Computed values

Task: estimate the r2SCAN+rVV10 result for the AlF₃(01-12)/ferroelectric orthorhombic ZrO₂(110) interface.
Answer: work of separation W_sep 1.13 J m⁻², minimum distance across the interface d_min 1.77 Å and interface dipole barrier 1.99 eV

Q: What does r2SCAN+rVV10 give for P-6m2 TaN(10-10) on P3121 Te(10-10), fit 2 (remark: this method failed a lab check: work of separation)?
A: The work of separation W_sep is 0.464 J m⁻².

Q: What does r2SCAN+rVV10 give for R3m GeTe(11-20) on P63/m Si3N4(11-20)?
A: The work of separation W_sep is 1.69 J m⁻², the minimum distance across the interface d_min is 1.94 Å and the interface dipole barrier is -2.31 eV.

Q: What does r2SCAN+rVV10 give for the Ta₂C(10-10)/B₄C(010) interface (remark: this method failed a lab check: work of separation)?
A: The work of separation W_sep is 4.89 J m⁻².

Task: estimate the r2SCAN+rVV10 result for P21/c Pd7Se2(10-1) on Pnma BeAl2O4(101) (remark: this method failed a lab check: work of separation).
Answer: work of separation W_sep 1.28 J m⁻²

Task: estimate the r2SCAN+rVV10 result for Pm-3m NbIr3(110) on R-3m Sb(0001).
Answer: work of separation W_sep 3.26 J m⁻², minimum distance across the interface d_min 2.68 Å and work function of NbIr₃ minus that of Sb 0.439 eV

Task: estimate the r2SCAN+rVV10 result for the Ru(0001)/MgSe(100) interface, coincidence cell 2 (remark: this method failed a lab check: work of separation).
Answer: work of separation W_sep 1.50 J m⁻²

Task: estimate the r2SCAN+rVV10 result for Pa-3 RuTe2(110) on F-43m BN(110).
Answer: work of separation W_sep 0.451 J m⁻², minimum distance across the interface d_min 2.37 Å and interface dipole barrier -0.344 eV